strontium thorium sulfide (Sr2ThS4) (space group Pbam, orthorhombic) by DFT-HSE06 => calculated E_g^dir 3.54 eV, calculated fundamental gap including spin–orbit effects 3.41 eV, calculated lowest direct energy gap with spin–orbit effects 3.49 eV
As1 Bi2 Mg6 N1 (space group Fm-3m, cubic) by DFT-HSE06 => calculated E_g^dir 0.75 eV, calculated fundamental gap including spin–orbit effects 0.33 eV, calculated lowest direct energy gap with spin–orbit effects 0.33 eV
LaCoH6 (space group R-3m) by DFT-r2SCAN => calculated E_g^dir 2.25 eV
C2H7K2NO13V2 (space group P-1) by DFT-HSE06 => calculated E_g^dir 4.19 eV, calculated fundamental gap including spin–orbit effects 4.19 eV
Bi4V2O11 (space group P1) by DFT-r2SCAN => calculated E_g^dir 2.29 eV, calculated fundamental gap including spin–orbit effects 2.19 eV
Rh1 Sb1 Se1 (space group Pca21, orthorhombic) by DFT-HSE06 => calculated E_g^dir 1.46 eV, calculated fundamental gap including spin–orbit effects 1.15 eV, calculated lowest direct energy gap with spin–orbit effects 1.42 eV
Mg3 S1 Se2 (space group Cc, monoclinic) by GW (G0W0@r2SCAN) => calculated E_g^dir 4.84 eV, VBM quasiparticle weight Z 0.79, Z(CBM) 0.83, calculated fundamental gap including spin–orbit effects 4.75 eV, calculated lowest direct energy gap with spin–orbit effects 4.75 eV
bismuth iron oxide (Bi3FeO6) (space group Cmc21, orthorhombic) by DFT-HSE06 => calculated E_g^dir 3.42 eV, calculated fundamental gap including spin–orbit effects 2.92 eV